Simulation summary

## Fe8Ni (I4/mmm), (310) surface
DFT-r2SCAN results
work function φ: 4.03 eV